DFT results

- interstitial O2 in low-density a-InGaZnO4 (4.75 g/cm³), E_F at the CBM, relative to O2 gas: HISS (remark: a learned potential made the glass; not checked against measurements, and a related check on crystals missed; without dispersion) SD of E_f over sites next to voids (q = 0) 0.01 eV, SD of E_f over sites next to voids (q = -1) 0.27 eV, SD of E_f over sites next to voids (q = -2) 0.33 eV